Computed values

| formula | symmetry | theory | remark | net magnetization [μB/atom] |
|---|---|---|---|---|
| SrCuO2 | P42/mmc | DFT-HSE06 | - | 0.00 |
| Ca2CrSiO7·3H2O | R3 | r2SCAN+rVV10 | - | 0.00 |
| Hg9Pd6Te2Zn | P-4m2, No. 115 | r2SCAN+rVV10 | - | 0.00 |
| TiNb2Mn4Al | P4/mmm | DFT-r2SCAN | - | 0.96 |
| Mn3P3Sc | Cmc2_1, No. 36 | r2SCAN+rVV10 | - | 0.67 |
| F7MoSe | P2_1, No. 4 | r2SCAN+U+rVV10 | - | 0.00 |
| In2MoO5 | Cc | r2SCAN+U | - | 0.00 |
| FeIn2Si | P4/nmm | DFT-r2SCAN | - | 0.00 |
| ThCr2Si2-type As2LaNi2 | - | DFT-r2SCAN | - | 0.00 |
| O5Sc2Sn | P2_1/c, No. 14 | r2SCAN+rVV10 | - | 0.00 |
| Co5P2Si | P-4m2, No. 115 | r2SCAN+rVV10 | - | 0.00 |
| CuO5Sr4 | R-3m, No. 166 | DFT-r2SCAN | the magnetic order is undecided | 0.00 |
| GaMn2Ta | P4/mmm, No. 123 | DFT-r2SCAN | - | 1.05 |
| H5PdY3 | Pmmm, No. 47 | DFT-r2SCAN | - | 0.00 |
| iridium(VI) oxide | R-3c, No. 167 | r2SCAN+rVV10 | - | 0.00 |
| CuCrF8 | P-1 | r2SCAN+U+rVV10 | - | 0.10 |
| Nd2O10Tb4 | P2_1/c, No. 14 | DFT-r2SCAN | 4f moments left out | 0.00 |
| OSSn | P-1, No. 2 | r2SCAN+rVV10 | - | 0.00 |
| diiridium phosphide | Fm-3m, No. 225 | DFT-r2SCAN | - | 0.00 |
| Ag2CoFe | P4mm, No. 99 | DFT-r2SCAN | the magnetic order is undecided | 0.00 |
| CdPa2Te4Th3 | P4/mmm, No. 123 | r2SCAN+rVV10 | - | 0.00 |
| Ga2NTi2 | C2/m, No. 12 | DFT-r2SCAN | - | 0.00 |
| Li3Mg2Ni2O8Ru | Fmm2, No. 42 | r2SCAN+U | - | 0.00 |
| Fe8Mn2O25P5 | C2/c, No. 15 | r2SCAN+U | - | 0.00 |
| Bi2Se5Te | P-3, No. 147 | r2SCAN+rVV10 | - | 0.00 |
| ZnGa2TiO6 | P1 | DFT-r2SCAN | - | 0.00 |
| Al9Ga6RuSc16 | I4/mmm, No. 139 | DFT-r2SCAN | - | 0.00 |
| C3Ca2 | C2/m, No. 12 | DFT-r2SCAN | - | 0.00 |
| BaNaSb | P-62m, No. 189 | r2SCAN+rVV10 | - | 0.00 |
| CuNi2O5Pt | Imma, No. 74 | r2SCAN+U | the magnetic order is undecided | 0.06 |
| Mo3O5 | C2/m, No. 12 | r2SCAN+U | - | 0.00 |
| BiO4Pt | P2/m, No. 10 | r2SCAN+rVV10 | - | 0.00 |